Computed values

compound, symmetry, system, functional, remark, E_surf [J/m^2]
CsYMnBr₆ (cesium yttrium manganese bromide), "P312, trigonal", "(11-20) surface, 7.0 Å thin film", r²SCAN, -, 0.12
AcAt3, P63/m, "(0001) surface, 7.4 Å film", r2SCAN+SOC, doubtful: it includes the strain energy of another functional's geometry, 0.26